compound  case  method  remark  shortest Ta–Ta bond length [Å]  longest Ta–Ta bond [Å]  tantalum–germanium bond distance to the adsorbate [Å]
bare Ta(110)  surface Ta atom (bonded to 10 Ta, and to Ge of the adsorbate; level with the adsorbate-free surface's top heavy atom) beside reacted GeH4 (split into GeH (on Ta) and 3 × H (on Ta)), coverage 0.81 per nm²  r2SCAN+rVV10  other products may be lower  2.74  3.59  2.57